| crystal | space group | system | functional | remark | result | expt. |
|---|---|---|---|---|---|---|
| rock salt scandium phosphide | - | (001) slab, 15.8 Å film | GGA-PBEsol | - | mean density of states in a window of roughly ±0.2 eV centred on EF 0.135 states/eV per atom | - |
| ordered ScIn₀.₅Ga₀.₅O₃ | R3 | neutral indium-on-gallium antisite (In_Ga), 40-atom cell, from the pure elements | GGA-PBEsol | - | energy of formation 1.0 eV | - |
| ordered Hf₀.₅Zr₀.₅O₂ | P2₁/m | (010) slab, 5.4 Å film | PET-MAD-S 1.6 (machine-learned potential) | doubtful: the cell's symmetry or starting geometry may have kept it from a lower structure | E_surf 1.9 J m⁻² | - |
| RhCo intermetallic | P6̄m2 | - | DFT-LDA | - | mean density of states in a window of roughly ±0.2 eV centred on EF 1.493 states/eV per atom; average band velocity magnitude at EF 2.992 10⁵ m/s; spin polarisation in the vicinity of the Fermi level 11.05 %; maximum site-projected spin moment 1.671 Bohr magnetons | - |
| vanadium dioxide | Pnma | neutral interstitial fluorine (Fᵢ), 24-atom cell | MS2 | - | total spin magnetic moment of the cell 7 Bohr magnetons; maximum site-projected spin moment 1.083 Bohr magnetons | - |
| 3R-gallium selenide | - | two-dimensional crystal, 1 layer | r2SCAN+D3(BJ) | - | ionization energy 6.1 eV | GaSe (phase not stated): ionisation energy 5.4 eV |
| LiNbO3-type ZnTiO3 | R3c | Al substituting for Zn, 25% Al | PBE+U | - | total spin magnetic moment of the cell 1 Bohr magnetons; maximum site-projected spin moment 0.629 Bohr magnetons | - |
| InGaNAs | R3m | - | GGA-PBE | doubtful | average band velocity magnitude at EF 3.694 10⁵ m/s | - |